Calculated properties

Q: What does WC give for ordered CdS0.25Se0.75 in Pm ((001) in-plane biaxial strain of +1.6%)?
A: The theoretical electronic band gap is 0.4 eV.

Task: estimate the HSE06 hybrid DFT result for Mg6CdZnSe8 (magnesium cadmium zinc selenide) in P4/mmm (at the lattice parameters of Mg6CdZnS8).
Answer: theoretical electronic band gap 0.4 eV